DFT results

[HSEsol] NaLiSe2 (P-6m2): theoretical band gap = 1.20 eV